unsupported (011) nanosheet comprising 8 cationic layers of orthorhombic Pca21-ZrO2, polar axis: c, adsorbed HCl: 1 per face, cell area: 38 Å²
functional: r²SCAN+rVV10
remark: not checked against measurements; it may have no barrier to the lower form; only metastable
mean bond length in cation layer 7 (counted from the polarization's positive face): 2.135 Å
mean bond length in cation layer 8 (counted from the polarization's positive face): 2.149 Å

gas-phase reaction [BMe2(NEt2)]2 → 2 BMe2(NEt2)
functional: PBE0-D3(BJ)
remark: not checked against measurements
dissociation enthalpy at 298 K: 14.8 kJ/mol
reaction entropy at 298 K and 1 bar: 288 J/(mol K)